Computed values

Within LC-ωPBE + transition-state theory with a kT/h prefactor, a Ga dangling bond (backed by three N) near the interface of SiO2 on the polar faces of GaN (0.7 Å into the GaN from interface 1, the Ga face, (0001), of GaN against SiO2, total charge 0, reaction: among the atoms of Ga• + HCl, a step that breaks O-H and forms Ga-Cl) (remark: one path at one site in one model; a more direct path may be much lower; an end point may not be fully relaxed; no saddle lies above both ends; not checked against measurements) is found to have a log10 k<sub>f</sub> (k<sub>f</sub> in s⁻¹, ZPE-corrected) at 125 °C of 2.8 and a log10 k<sub>f</sub> (k<sub>f</sub> in s⁻¹, ZPE-corrected) at 400 °C of 7.2.
Within r²SCAN, brittle cleavage parallel to the (0001) crystallographic plane of silicon carbide in P6<sub>3</sub>mc (4H, interlayer spacing 1.89 Å at the cut, complementary Si- and C-terminated faces) is found to have a maximum atomic moment m<sub>max</sub> at a rigid cleavage opening of 1.4 Å of 0.29 Bohr magnetons, a maximum atomic moment m<sub>max</sub> at a rigid cleavage opening of 1.9 Å of 0.40 Bohr magnetons, a maximum atomic moment m<sub>max</sub> at a rigid cleavage opening of 2.6 Å of 0.44 Bohr magnetons and a maximum atomic moment m<sub>max</sub> at a rigid cleavage opening of 3.6 Å of 0.45 Bohr magnetons.
The reaction MoOCl4 → MoOCl3* + Cl* on clean Ta(110) surface (surface cell area 1.23 nm², p = 10 Pa) was studied in transition-state theory on r2SCAN+rVV10 (remark: this method missed its lab check on sticking probabilities; a lower, reacted state exists; an upper limit; no saddle was found), where its log10 of the probability of reaction per gas-surface collision at 250 °C equals 0.0.
A surface Mo atom (bonded to 10 Mo, and to N of the adsorbate; 0.1 Å above the adsorbate-free surface's top heavy atom; one of 3 alike) beside adsorbed atomic N on clean Mo(110) surface (surface coverage 0.89 nm⁻²) was studied in PBEsol ΔSCF on r2SCAN+rVV10 geometries, where its Mo 3d5/2 XPS peak position on a Fermi-referenced binding-energy scale calibrated with one measured line equals 227.91 eV and its Mo 3d5/2 CLS relative to the substrate component equals 0.02 eV.